SOGGA gives the (010) trivanadium tetrasulfide surface [C2/m, monoclinic] (7.9-Å-thick slab) (remark: not the ground state; doubtful) a total magnetic moment per atom of 0.58 μB/atom.

r²SCAN gives In2Sc3Se6 [C2/m, monoclinic] a mean atomic volume of 25.7 Å3/atom.

GGA-PBEsol predicts that a substitutional Pt impurity at the Ta site in trirutile O6Ta2V (1/8 substitution) (remark: not the ground state; doubtful: the moment doesn't fit the electron count, so bands are partly filled on this k-mesh) has a M_tot per cell of 8.333 μ_B and a max. atomic spin moment ms of 1.722 μ_B.

rev-vdW-DF2 gives a substitutional Sn impurity at the Si site (site 3 of 4) in ordered Ge0.25Si0.75 [P-4m2, tetragonal] (1/24 substitution) (remark: doubtful: it includes the strain energy of another functional's geometry) an energy of substitution of 0.56 eV.

r²SCAN predicts that neutral antisite Ni on the Y sublattice in Al4Ir3NiY2 [P-4m2, tetragonal] (supercell size: 30 atoms) has a density of states N(E) averaged over approximately EF ± 0.4 eV of 0.491 states/eV per atom.

r²SCAN predicts that a neutral Ni vacancy in Fe2Co5Ni [I4/mmm] (32-atom cell) (remark: doubtful: two programs disagree under PBEsol) has a density of states N(E) averaged over approximately EF ± 0.4 eV of 0.727 states/eV per atom and a spin polarisation in the vicinity of the Fermi level of -64.74 %.

WC gives a (010)-oriented slab of Au4HfSc (~9 Å thick ({100} of the parent tetragonal lattice), outermost Au replaced by Ag) a workfunction of 3.48 eV.

HSE predicts that Co4V2Si3Ge [Amm2] (remark: doubtful: the cells may be in different spin or electronic states, so their differences needn't come from the stated change) has a mean atomic volume of 12.9 Å3/atom.

HSE predicts that CuGaNSr [P4/nmm, tetragonal] has a density of states N(E) averaged over approximately EF ± 0.4 eV of 0.230 states/eV per atom.

r²SCAN gives the (311) facet of purple plague (AuAl2) (5.4-Å-thick slab) an average nearest-neighbour interatomic distance of 2.538 Å, a film thickness (nucleus to nucleus) of 4.290 Å and a minimum interatomic distance of 2.494 Å.

LDA predicts that neutral interstitial O in ordered Sn0.75Ge0.25O2 [Cm, monoclinic] (vs. pure elements, 36 atoms/cell) (remark: doubtful: it includes the strain energy of another functional's geometry) has a formation energy E_f of 1.10 eV.

PBEsol+DMFT gives a substitutional Zn impurity at the Mn site in full-Heusler Co2MnSn (1/8 substitution) a largest screened d-shell local moment in the paramagnetic phase of 3.574 μ_B and a maximum instantaneous local moment of a d shell of 3.723 μ_B.

HSE gives a neutral Ti monovacancy (12-fold site) in B2Ti3 [P4/mbm, tetragonal] (supercell size: 30 atoms) a density of states N(E) averaged over approximately EF ± 0.4 eV of 0.624 states/eV per atom.

r2SCAN+D3(BJ)-ATM gives the (110) surface of Zr2TiCu [P4/mmm] (10.8 Å film) a surface energy σ of 1.97 J m⁻².

r2SCAN+D3(BJ) gives a sheet of Zr2TiSe3Te3 [Cm] (1 layer) a workfunction of 5.07 eV.

PET-OMAD-S (machine-learned potential) gives neutral interstitial P in P2Se4Zr5 [C2/m, monoclinic] (vs. pure elements, 33 atoms/cell) (remark: doubtful: it includes the strain energy of another functional's geometry) a formation energy E_f of 1.22 eV.

r2SCAN-L gives Ag19AuSn8 [P1, triclinic] a density of states N(E) averaged over approximately EF ± 0.4 eV of 0.311 states/eV per atom.

r2SCAN+rVV10 gives neutral interstitial Ca in AsCaMn2N [Cmcm, orthorhombic] (vs. pure elements, 30 atoms/cell) (remark: doubtful: it includes the strain energy of another functional's geometry) a formation energy E_f of 4.63 eV.

HSE12+SOC gives IrKS2 [P-3m1, trigonal] a calculated band gap of 2.80 eV.

GGA-PBEsol gives ordered Sr3Al0.5Ga1.5As4 [P1, triclinic] a formation energy of -0.89 eV atom⁻¹.

GGA-PBEsol gives BaLaVO4 [Cmcm] a formation energy of -2.90 eV atom⁻¹.

r²SCAN predicts that Li5Lu [C2/m, monoclinic] has a density of states N(E) averaged over approximately EF ± 0.4 eV of 0.607 states/eV per atom.

MACE-MPA-0 (machine-learned potential) predicts that Ga3LaPt [I4mm, tetragonal] has a formation energy of -0.86 eV atom⁻¹.

r²SCAN predicts that a substitutional Os impurity at the Ru site in In2MgRu [Cmcm, orthorhombic] (1/6 substitution) has an energy of substitution of 0.76 eV.